First-principles data

## B2 CoFe in Pm-3m
r2SCAN meta-GGA results
remark: doubtful: it includes the strain energy of another functional's geometry
ΔHf: -0.22 eV atom⁻¹

## cubic lead hafnate, starting from the Pm-3m structure
DFT (PBE) results
ΔHf: -2.47 eV atom⁻¹

## In4AlP2As3 in C2
LAK results
remark: doubtful: it includes the strain energy of another functional's geometry
ΔHf: -0.48 eV atom⁻¹

## wurtzite magnesium sulfide in P6_3mc, hexagonal, starting from the wurtzite structure
rVV10 results
remark: doubtful: it includes the strain energy of another functional's geometry
ΔHf: -1.60 eV atom⁻¹
measured: MgS (Fm-3m): formation enthalpy = -346 kJ/mol (298.15 K)

## Ni5Co5ZrCa in Cmm2, orthorhombic
DFT (PBE) results
remark: doubtful: it includes the strain energy of another functional's geometry
ΔHf: -0.02 eV atom⁻¹

## B2NSb in P-6m2, hexagonal
rev-vdW-DF2 results
ΔHf: 1.59 eV atom⁻¹

## Mn3Na2O4 in C2/c, monoclinic
PBE+U results
ΔHf: -1.81 eV atom⁻¹

## Sn3Zn2O5 in I4/mmm
DFT-LDA results
ΔHf: -1.16 eV atom⁻¹

## Ge2InGaS5 in P3m1
DFT-LDA results
ΔHf: -0.53 eV atom⁻¹

## AlZnScO4 in R3m, rhombohedral
DFT (PBEsol) results
ΔHf: -2.83 eV atom⁻¹

## Ga5P4As in R3m
DFT (PBE) results
ΔHf: -0.40 eV atom⁻¹

## BiSb3Te6, sheet
DFT (PBEsol) results
remark: doubtful: it includes the strain energy of another functional's geometry
ΔHf: -0.09 eV atom⁻¹

## MoWO6 in Cmmm, orthorhombic
revTPSS results
remark: doubtful: it includes the strain energy of another functional's geometry
ΔHf: -1.83 eV atom⁻¹

## AgCuSn2 in P-3m1
DFT (PBEsol) results
remark: doubtful: it includes the strain energy of another functional's geometry
ΔHf: -0.02 eV atom⁻¹

## Zn5HgSe2Te4 in P3m1, trigonal
PET-OMat-S (machine-learned potential) results
ΔHf: -0.46 eV atom⁻¹

## hafnium nitride (HfN) in P6_3/mmc, hexagonal, starting from the P63/mmc structure
PET-OMAD-S (machine-learned potential) results
ΔHf: -1.91 eV atom⁻¹
measured: HfN (B1, Fm-3m): formation enthalpy = -88.2 kcal/mol (298 K)

## Ga2InAs2Sb in Imm2, orthorhombic
PET-OMat-S (machine-learned potential) results
ΔHf: -0.21 eV atom⁻¹

## WHfCu2O6 in R-3, rhombohedral
DFT (PBEsol) results
ΔHf: -1.94 eV atom⁻¹

## dinickel germanide (Ni2Ge) in P6_3/mmc, hexagonal
rev-vdW-DF2 results
remark: doubtful: it includes the strain energy of another functional's geometry
ΔHf: -0.28 eV atom⁻¹
measured: Ni2Ge (Pnma): formation enthalpy = -110.1 kJ/mol

## Fe5Sc in P6/mmm, hexagonal
DFT (PBE) results
ΔHf: -0.07 eV atom⁻¹

## AlInHgTe4 in I-4, tetragonal
PBEsol+D3(BJ) results
remark: doubtful: it includes the strain energy of another functional's geometry
ΔHf: -0.23 eV atom⁻¹

## Pb6SnS7 in R-3
SevenNet-0 (machine-learned potential) results
ΔHf: -0.52 eV atom⁻¹

## LaLuB6C6 in R3m
rev-vdW-DF2 results
remark: doubtful: it includes the strain energy of another functional's geometry
ΔHf: -0.07 eV atom⁻¹

## TaTiSi2 in Cmmm
DFT-LDA results
ΔHf: -0.45 eV atom⁻¹

## Al3As2Sb in Imm2
PET-OMAD-S (machine-learned potential) results
ΔHf: -0.31 eV atom⁻¹

## Na2Cu2TeO6 in C2/m
SevenNet-0 (machine-learned potential) results
ΔHf: -1.14 eV atom⁻¹

## NbTaSb2 in Pc, monoclinic
WC results
remark: doubtful: it includes the strain energy of another functional's geometry
ΔHf: -0.04 eV atom⁻¹

## Mn2VNa6F18 in P-3m1, trigonal
PBE+U results
ΔHf: -2.90 eV atom⁻¹

## LuFe4C4 in P42/n
DFT (PBE) results
ΔHf: 0.03 eV atom⁻¹

## ZrHfSrBaO6 in P4_2/mmc, tetragonal
r2SCAN+D3(BJ)-ATM results
ΔHf: -3.64 eV atom⁻¹

## TiNbTa4C4 in C2/m, monoclinic
PET-OMat-S (machine-learned potential) results
ΔHf: -0.70 eV atom⁻¹

## Ti2SiGeO8 in Imm2, orthorhombic
DFT-LDA results
remark: doubtful: it includes the strain energy of another functional's geometry
ΔHf: -2.97 eV atom⁻¹